{"formula": "amorphous SiO2 with 4.1 OH per nm²", "case": "band of the antisymmetric C-H stretch of CH2 bonded to C and N (one mode per cell) at the reacting site after the step O-H* + (O)2Hf(NEtMe)2* → (O)3Hf(NEtMe)* + HNEtMe (earlier: Hf(NEtMe)4 binds at O-H and loses NEtMe as HNEtMe, then the grafted group loses NEtMe as HNEtMe to another O-H), 1.5 nm² cell", "xc": "DFT (PBEsol)", "remark": "not checked against measurements; one small patch, and a learned potential made the glass; the product may have lower forms; rough, from few k-points", "infrared intensity (per cell, summed over both in-plane directions) [km/mol]": 16}